Calculated properties

We ran r2SCAN+rVV10 on YOF(0001) (rhombohedral oxyfluoride type) with a Cu(001) overlayer and found that its spacing is 2.36 Å.